Simulation summary

- ScGa5Al2O12 (R3, No. 146): MACE-MPA-0 (machine-learned potential) formation energy per atom -2.5 eV/atom
- SiSn (Pmm2, No. 25): PBEsol (remark: doubtful: it includes the strain energy of another functional's geometry) formation energy per atom 0.1 eV/atom